First-principles data

formula  symmetry  system  method  remark  calculated bandgap energy [eV]  experiment
SnPtO₄  I4₁md, #109  -  HSE06  -  2.64  -
tetragonal perovskite strontium zirconate  -  at p = 3 GPa  DD-r²SCANH  -  6.11  -
RuCo₆Ag₃  P3m1, #156  -  optPBE-vdW  -  0.00  -
NiAs-type niobium monosulfide  -  at p = 2.5 GPa  BLYP  -  0.00  -
Mn₃B₇O₁₃Br  F-43c, #219  uud spin arrangement  LDA  -  1.11  -
Sr₄Ag₃Ga  Pmm2, #25  lattice fixed to that of Sr₄Zn₃Ga  r²SCAN+SOC  -  0.00  -
Ca₄ZnTe₅  R-3m, #166  -  TASK  -  1.99  -
WMo₂TiSe₈  P3m1, #156  +2.4% uniaxial deformation along [11-20]  GFN1-xTB (tight binding)  doubtful: it relaxed to a cell whose proportions differ from the given one's by over 8%  0.00  -
HfPbO₄  Cmmm, #65  lattice fixed to that of HfSnO₄  PBEsol  -  1.50  -
uranium antimonide (USb)  Fm-3m, #225  -  HSE06  -  0.00  band gap 0 eV (NaCl type, metallic, no gap)
Mn₃Co₂IrSi₆  C2/m, #12  -  r²SCAN-L  -  0.00  -
Ni2CoCuIn8  P422  -  HSE06  -  0.00  -
ordered HgSe₀.₅Te₀.₅  R3m, #160  -  r²SCAN  -  0.00  -
Pb₂NiF₆  P-3m1, #164  lattice fixed to that of Ba₂NiF₆  MN15  -  7.14  -
Fe₄PtNi  Cmmm, #65  (001)-plane biaxial strain: +1.6%, cell clamped out of plane  PBEsol+DMFT  -  0.00  -
BaTeCl₆  C2, #5  -  DD-r²SCANH  -  3.56  -